DFT results

compound & case & theory & remark & result \\
\hline
adsorbate-free Rh(111) & surface Rh atom (bonded to 9 Rh, and to O of the adsorbate; 0.1 Å above the adsorbate-free surface's top heavy atom; one of 3 alike) beside intact adsorbed O3, adsorption density 1.01 nm⁻² & r2SCAN on r2SCAN+rVV10 geometries & at best metastable, as a reacted form is lower & Bader charge of Rh (ground state) 0.21 e; Bader charge of Rh (with the core hole, counting its charge) 0.06 e; range of the initial-state Rh 3d5/2 shifts over the like atoms (highest less lowest) 0.28 eV \\
one Rh atom on free-standing monolayer h-BN with a 21.8° tilt boundary of pentagons and heptagons, with N-N bonds & where it lands from below & r2SCAN+rVV10 & - & Bader charge of Rh 0.66 e; Hirshfeld moment of Rh 0.86 μB; net spin moment 1 μB; shortest Rh-N distance 1.90 Å \\
one Rh atom on free-standing monolayer 1H-MoS2 with a vacancy of one Mo and three of its S neighbours (cut from the upper face) & where it lands from below & r2SCAN+rVV10 & - & Bader charge of Rh 0.01 e; Hirshfeld moment of Rh 0.33 μB; net spin moment 3 μB; shortest Rh-S distance 2.27 Å; shortest Rh-Mo distance 2.89 Å \\